BeZnSi2P4 (C2) by r2SCAN -> volume per atom 17.8 Å^3/atom
AgInSe2 (P1) by HSE06 (remark: doubtful: it includes the strain energy of another functional's geometry) -> formation energy -0.49 eV/atom [experiment: AgInSe2 (I-42d): formation enthalpy -241.8 kJ/mol, or -0.6265 eV/atom]
Au2AgSn6 (C2/m) by SCAN+rVV10 (remark: doubtful: it includes the strain energy of another functional's geometry) -> formation energy -0.03 eV/atom
LaNiGaSi (Cmcm) by MACE-MPA-0 (machine-learned potential) -> volume per atom 19.1 Å^3/atom
RbMgCrBr6 (P312) by r2SCAN (remark: doubtful: two programs disagree under PBEsol) -> effective mass of electrons 7.61 m_0
HfNb2Pd15Si3 (Cmmm, no. 65), uniaxially strained by +1.6% along [010] by PET-OMAD-S (machine-learned potential) -> volume per atom 15.2 Å^3/atom
Co2PdSi3Ti3 (Amm2, no. 38) by PBEsol -> electronic DOS in a window of about ±0.2 eV centered on the Fermi energy 0.825 states/eV per atom
C4H12Br4FeAs (F-43m), at 1 GPa by r2SCAN+rVV10 -> orientationally averaged effective hole mass (harmonic average) 0.957 m_0, maximum site-projected spin moment 3.844 Bohr magnetons